{"compound": "CCHO adsorbate on Ru(10-15)", "method": "rev-vdW-DF2", "net atoms-in-molecules (AIM) charge of the adsorbate [e]": -0.95, "work function shift on adsorption at 1 adsorbate per 1.35 nm² [eV]": -0.01, "highest unscaled harmonic adsorbate frequency ω_max [1/cm]": 3022}